CdSbSe2Cl [C2/m] by r²SCAN+rVV10, without spin-orbit coupling, averaged at 300 K, over all directions => mean hole effective mass mh* 0.854 m_e
BaGe2O5 [Cmce] by r²SCAN, averaged at 300 K, over all directions => mean hole effective mass mh* 2.57 m_e
antiperovskite Sr3GeO [Pnma] by r²SCAN+rVV10, averaged at 300 K => mean hole effective mass mh* 0.27 m_e
chalcopyrite MgSiAs2 [I-42d] by r²SCAN, averaged at 300 K, over all directions => mean hole effective mass mh* 0.41 m_e
orthorhombic CaHfO3 [Pnma] by r²SCAN, averaged at 300 K, over all directions => mean hole effective mass mh* 1.47 m_e
CaZnO2 [Pnma] by r²SCAN, averaged at 300 K, over all directions => mean hole effective mass mh* 1.59 m_e
Sc2(CN2)3 [R-3c] by r²SCAN, averaged at 300 K, over all directions => mean hole effective mass mh* 2.48 m_e